DFT results

Q: What does r2SCAN give for LaNi$_{6}$Zn$_{6}$ [Immm]?
A: The R(450 nm) is 53 %, the R(550 nm) is 60 %, the R(633 nm) is 67 % and the R(650 nm) is 68 %.